Within SevenNet-0 (machine-learned potential), orthorhombic magnesium gallium oxide (MgGa₂O₄) (space group Pnma) is found to have a lowest optical-branch frequency at the BZ center (negative for an imaginary mode) of 67.53 1/cm. Within HSE06, tetragonal hafnium titanium oxide (Hf₃TiO₈) (space group I4̄2m) is found to have a mean atomic volume of 11 Å^3/atom. Within HSE06, stannite Cu₂HgGeS₄ (space group I4̄2m) (-2% equibiaxial strain in (110)) is found to have a lattice strain Δd/d0 of the (110) planes of 1.553 %. Within LDA, hexagonal V-Pt compound VPt₃ (space group P6₃/mmc) is found to have a DOS within ~0.2 eV of EF of 1.241 states/eV per atom, a largest local magnetic moment (spin contribution) of 0.000 Bohr magnetons and a spin polarization near EF of 6.24 %. In the lab, VPt3 (phase not stated) shows an ordered moment of 1 μB (for V, 1.7 K, atomically ordered).